{"formula": "Mg5Au4Ge", "sg": "P4/mmm", "case": "V_Mg× center (site 2 of 3), 40-atom host supercell, chemical potentials taken from the elemental phases", "xc": "PET-OMat-S (machine-learned potential)", "E_form [eV]": 1.69}
{"formula": "La4AsTe7", "sg": "P-4m2", "case": "neutral Te interstitial, 24-atom cell, from the pure elements", "xc": "PET-OMat-S (machine-learned potential)", "E_form [eV]": 3.31}